DFT results

- mariinskite (Cr2BeO4): r²SCAN+U site magnetic moment (max.) 2.46 Bohr magnetons, saturation magnetization 0.00 T, energy of the lowest non-ferromagnetic order relative to the ferromagnetic state -13 meV per magnetic atom [experiment: ordered moment = 1.6 μB (olivine, for Cr, Cr I site, neutron diffraction)]
- CoErB2 (No. 62): r²SCAN (remark: 4f moments left out) site magnetic moment (max.) 0.60 Bohr magnetons, saturation magnetization 0.00 T, energy of the lowest non-ferromagnetic order relative to the ferromagnetic state -5 meV per magnetic atom
- MnPdO4 (P21/c): r²SCAN+U site magnetic moment (max.) 2.57 Bohr magnetons, saturation magnetization 0.00 T, energy of the lowest non-ferromagnetic order relative to the ferromagnetic state -25 meV per magnetic atom
- AlVO2(OH)2 (C2/m): r²SCAN+rVV10 site magnetic moment (max.) 1.52 Bohr magnetons, saturation magnetization 0.00 T, energy of the lowest non-ferromagnetic order relative to the ferromagnetic state -3 meV per magnetic atom